Simulation summary

* AlN(10-10), with one NH2 on each top Al and one H on each top N, Al atom (in C2H8AlN2; bonded to N and C, and to 2 N of the surface) of the adsorbed product of the step N-AlEt2* + N2H4 → N-AlEt(NHNH2)* + C2H6 (earlier: AlEt3 monomer binds at N-H and loses Et as C2H6), coverage 1.08 per nm²: PBEsol ΔSCF on r2SCAN+rVV10 geometries (remark: not checked against measurements; the product may have lower forms) ΔEB(Al 2p3/2) vs. gas-phase Al(C2H5)3 (Al bonded to 3 C) -1.84 eV